Within r2SCAN, the (11-3) surface of Hf2Ti3Si4 in P21/c is found to have an E_surf of 2.28 J m⁻². Within r2SCAN, Pd3Si in Pnma is found to have a density ρ of 9.94 g/cm3, a decomposition energy ΔEd (compound minus competing phases) of -52 meV atom⁻¹, a cohesion energy of 4.85 eV atom⁻¹ and a total density of states (TDOS) at EF of 0.20 per eV per atom. In the lab, it shows a density of 10.118 g/cm³ (X-ray). Within PBEsol, interstitial C (C_{i}) in GaTi4N3 in P63/mmc is found to have a binding energy of a single interstitial C atom of -2.34 eV, a partial atomic volume of a single added C atom of 5.5 Å^3 and a change in total cell magnetisation on addition of one carbon atom of 0.00 μB. Within r2SCAN, KCd2Zn2P3 in R-3m is found to have a magnetic moment of 0.00 μ_B/atom.